{"formula": "trigonal ordered Sn0.2Si0.8C", "sg": "P3m1, trigonal", "xc": "LDA", "effective mass of electrons [m₀]": 0.34}
{"formula": "orthorhombic NbReMo2Se8", "sg": "Imm2, orthorhombic", "xc": "GFN1-xTB (tight binding)", "remark": "doubtful: it relaxed to a cell whose proportions differ from the given one's by over 8%", "bulk modulus B0 [GPa]": 49}
{"formula": "epsilon-titanium(II) hydride", "sg": "I4/mmm, tetragonal", "case": "+0.8% equibiaxial strain in (001)", "xc": "rSCAN", "density of states within about 0.2 eV of the Fermi energy [states/eV per atom]": 0.294, "average band velocity magnitude at EF [10⁵ m/s]": 3.061}
{"formula": "tetragonal tantalum heminitride", "sg": "I4_1/amd, tetragonal", "xc": "PBE", "density of states within about 0.2 eV of the Fermi energy [states/eV per atom]": 0.391}
{"formula": "cubic indium monoarsenide", "sg": "F-43m, cubic", "case": "under uniaxial strain of -1% in the [111] direction", "xc": "GFN1-xTB (tight binding)", "strain energy [meV/atom]": 0.417, "uniaxial stress σ (positive in tension) [GPa]": -0.481}
{"formula": "tetragonal Al3As2Sb", "sg": "I-4m2, tetragonal", "xc": "PBEsol", "min. optical phonon freq. at Γ (imag. as negative) [cm-1]": 67.60}
{"formula": "orthorhombic In4Ga4Se6TeS", "sg": "Amm2, orthorhombic", "xc": "PBEsol", "remark": "doubtful: it includes the strain energy of another functional's geometry", "enthalpy of formation [eV/atom]": -0.43}
{"formula": "In2AlN3", "sg": "I-4m2", "xc": "PBEsol", "average volume per atom [Å3/atom]": 13.6}
{"formula": "monoclinic Ag2GeO2", "sg": "C2/c, monoclinic", "case": "under uniaxial strain of +1% in the [001] direction", "xc": "PBEsol", "largest O–ligand distance in the first coordination shell [Å]": 2.218, "mean transverse strain ε_trans [%]": -0.174}
{"formula": "delafossite copper indium oxide", "sg": "R-3m, rhombohedral", "xc": "HSE06", "computed band gap Eg [eV]": 1.69}
{"formula": "tetragonal Mn2ReCSn", "sg": "P4/mmm, tetragonal", "xc": "PBE", "density of states within about 0.2 eV of the Fermi energy [states/eV per atom]": 0.568, "spin polarization P close to the Fermi level [%]": -24.12, "maximum local spin moment [μ_B]": 1.374}
{"formula": "Ti2NbCo9", "sg": "Cmmm", "case": "+1.2% uniaxial strain along [100]", "xc": "r²SCAN", "density of states within about 0.4 eV of the Fermi energy [states/eV per atom]": 1.081, "strain energy [meV/atom]": 1.559, "uniaxial stress σ (positive in tension) [GPa]": 4.041}
{"formula": "orthorhombic ordered Ta0.5Nb0.5As", "sg": "Imm2, orthorhombic", "case": "+1% equibiaxial strain in (001)", "xc": "PBEsol", "min. optical phonon freq. at Γ (imag. as negative) [cm-1]": 131.6}
{"formula": "orthorhombic InAl2N3", "sg": "Immm, orthorhombic", "xc": "SevenNet-l3i5 (machine-learned potential)", "average volume per atom [Å3/atom]": 10.1}
{"formula": "monoclinic ordered WSe1.25S0.75", "sg": "Cm, monoclinic", "case": "-2.4% equibiaxial strain in (100)", "xc": "PBE+D3(BJ)", "strain energy [meV/atom]": 18.44, "⟨σ∥⟩ (tension positive) [GPa]": -6.765}
{"formula": "indium monoiodide", "case": "two-dimensional (2D) nanosheet, uniaxial strain εyy = +1%, y in-plane and ⊥ shortest lattice vector", "xc": "HSE06", "electron affinity (EA) [eV]": 2.53}
{"formula": "hexagonal ordered Hf0.25Ti0.75N", "sg": "P-6m2, hexagonal", "xc": "PBEsol", "remark": "doubtful: the k-mesh, or the interpolation on it, may be too coarse", "density of states within about 0.2 eV of the Fermi energy [states/eV per atom]": 0.322}
{"formula": "rhombohedral cesium triiodogermanate", "sg": "R3m, rhombohedral", "case": "-1% equibiaxial strain in (11-20)", "xc": "optB86b-vdW", "hole conductivity effective mass (directional harmonic mean) [m₀]": 0.141}
{"formula": "monoclinic VNbS4", "sg": "P2_1/c, monoclinic", "xc": "PBEsol", "density of states within about 0.4 eV of the Fermi energy [states/eV per atom]": 0.626, "spin polarization P close to the Fermi level [%]": 16.69, "maximum local spin moment [μ_B]": 0.781}
{"formula": "rhombohedral strontium metagermanate", "sg": "R32, rhombohedral", "xc": "MACE-MPA-0 (machine-learned potential)", "enthalpy of formation [eV/atom]": -2.10}
{"formula": "SnGe3Se3Te", "sg": "Pm", "case": "+1.8% shear strain between [100] and [010]", "xc": "LDA", "remark": "doubtful: the gap is so narrow that the bands may be inverted", "effective mass of electrons [m₀]": 0.25}
{"formula": "hexagonal Zr3Co3Ge2Si", "sg": "P-6, hexagonal", "case": "in the Ti3Co3Ge2Si lattice", "xc": "RPBE", "density of states within about 0.2 eV of the Fermi energy [states/eV per atom]": 0.661}
{"formula": "orthorhombic HfZrSnSiO8", "sg": "Pmmm, orthorhombic", "xc": "HSE06@PBE", "computed lowest direct bandgap [eV]": 3.652}
{"formula": "trigonal Si4C3Ge", "sg": "P3m1, trigonal", "xc": "rev-vdW-DF2", "average volume per atom [Å3/atom]": 13.4}